{"formula": "Nb3N", "sg": "Pnma", "case": "Ti incorporated on the Nb sublattice (Ti_Nb) (14-fold site), sublattice concentration 1/24", "xc": "r2SCAN meta-GGA", "density of states within about 0.4 eV of the Fermi level [states/eV per atom]": 0.509}
{"formula": "Cu2ZnAlSe4", "sg": "I-42m", "case": "Ge substituting for Al, 1 in 4", "xc": "r2SCAN meta-GGA", "density of states within about 0.4 eV of the Fermi level [states/eV per atom]": 0.457}